First-principles data

AgPaCl6 (C2/m) | r2SCAN+rVV10 | hole effective density of states (Nv) at room temperature: 1.6e+20 cm⁻³ | VB1–VB2 splitting: 0.60 eV
Ca2La2Rh (P4/mmm) | DFT (r2SCAN) | ħω_p: 2.81 eV | r.m.s. Fermi speed: 3.58 ×10⁵ m/s | interconnect figure of merit ρλ: 24.1 ×10⁻¹⁶ Ω m² | plasma frequency along the direction where it is lowest: 2.67 eV | largest principal plasma frequency: 2.88 eV | product of resistivity and electron mean free path along the most favourable axis: 23.3 ×10⁻¹⁶ Ω m²